We ran r²SCAN+rVV10 on the reaction PH3(g) + H* → PH2* + H2(g) (exchange with a surface group; the two bonds swap partners) at a surface Si atom on H-terminated Si(001)-(2×1) under +3.0% biaxial strain (A = 2.51 nm² per surface cell) (remark: not checked against measurements) and found that its adsorption energy before reaction (negative if bound) is -0.24 eV, its reaction energy (from the separated reactants to the separated products) is -0.27 eV, its reaction energy (from the separated reactants to the adsorbed products, before desorption) is -0.29 eV and its desorption energy of the gaseous product is 0.02 eV. When the etch step (*O)2SiF2 + HBr(g) → (*O)SiBrF2 + *OH (HBr breaking the Si-O back bond) on α-quartz SiO2(0001) with 9.7 geminal silanols per nm² (1.44 nm² cell) is calculated with RPBE//r²SCAN+rVV10 (remark: not checked against measurements), the adsorption energy before reaction (negative if bound) is -0.13 eV, the reaction energy (from the separated reactants to the product) is 1.21 eV and the reaction energy (from the separated reactants to the product, at the best site found) is 0.75 eV.